transition-state theory on HSE06-D3(BJ)//r²SCAN+rVV10 gives bis(tert-butylimido)bis(dimethylamido)molybdenum adsorbed on a full inhibitor layer of butylphosphonic acid (bound by BuPO3H2 + OH* → PC4H10O3* + H2O; 3.4 per nm²), less one molecule per cell, on amorphous SiO2 with 4.1 OH/nm² (cell footprint 1.45 nm², gas pressure set to 10 Pa) (remark: not checked against measurements; one patch of a glass that a learned potential made; the slab has a lower form; with estimated vibrations) a log10 of the equilibrium fractional coverage by the intact molecule, ignoring reactions (250 °C) of -6.3. r2SCAN predicts that an O atom (bonded to 1 In, 1 Ga and 1 Zn; to 1 Ga and 2 Zn without the defect; 2.88 Å from the defect) at interstitial H (charge -1; as H on metal; nearest metals Zn at 1.6 Å, In at 1.8 Å, Zn at 3.0 Å, Ga at 3.2 Å and In at 3.3 Å) in amorphous InGaZnO4 cooled from the melt at 270 K/ps (remark: such values missed their lab check; a learned potential made the glass; usually not the lowest form at this charge; includes a lasting rearrangement of the glass; the sign means little, as η is near 1) has a quadrupole coupling C_Q of ¹⁷O of 4.04 MHz and a field-gradient asymmetry η of 0.98. transition-state theory on RPBE//r²SCAN+rVV10 gives the etch step (*Si)2(*SiH)SiH + HCl(g) → (*Si)2SiHCl + *SiH2 (HCl breaking the Si-Si dimer bond) on H-terminated Si(100)-(2×1), one H per dimer atom (in-plane supercell area: 1.18 nm2) (remark: r2SCAN+rVV10 missed its lab check on barriers) a log10 of the rate of crossing the barrier in s⁻¹ (from the gas at 1 Torr, per free site, 25 °C) of -23.7, a log10 of the rate of crossing the barrier in s⁻¹ (from the gas at 1 Torr, per free site, 250 °C) of -12.2 and a log10 of the rate of crossing the barrier in s⁻¹ (from the gas at 1 Torr, per free site, 600 °C) of -5.9. PBEsol on HSE06 geometries predicts that S on O's site in monoclinic HfO2 in P21/c (charge +1, spin 1/2, on the O site with 3 Hf at a mean 2.08 Å, about C1 symmetry, nucleus: Hf with 6 O at 2.05 to 2.25 Å and 1 S at 2.43 Å, 2.43 Å from the atom with the most spin) (remark: this charge is never the stable one) has a net spin on the atom (in its Voronoi cell) of 0.015 electrons. RPBE ΔSCF on r²SCAN+rVV10 geometries gives a C atom (bonded to 3 F and C; C-F 1.34 to 1.35 Å, C-C 1.52 Å) of intact adsorbed hexafluoroacetylacetone (enol) on clean Ir(111) (surface coverage 0.98 nm⁻²) (remark: its lab check passed, but had no case like this) a core-level C 1s binding energy (from the Fermi level, calibrated to one measured line) of 291.21 eV. transition-state theory on optB88-vdW//r²SCAN+rVV10 predicts that the reaction HfCl4 → HfCl3* + Cl* at a full inhibitor layer of N,N-dimethylaniline (bound by PhNMe2 → C8H10N* + ½ H2; 1.9 per nm²), less one molecule per cell, on clean Ru(0001) (cell footprint 1.57 nm², gas pressure set to 10 Pa) (remark: not checked against measurements; from a constrained structure, not a true saddle; the product can fall back, so it assumes a further step that takes 1 s; with estimated vibrations) has a log10 of the net rate per site in s⁻¹, ignoring competing reactions (150 °C) of -1.1, a log10 of the net rate per site in s⁻¹, ignoring competing reactions (250 °C) of -0.8 and a log10 of the net rate per site in s⁻¹, ignoring competing reactions (350 °C) of -0.6. r2SCAN predicts that a Na interstitial in zircon (ZrSiO4) has a Bader charge of the Na atom (defect charge +1) of 0.83 e and a Bader charge of the Na atom (defect charge 0) of 0.82 e.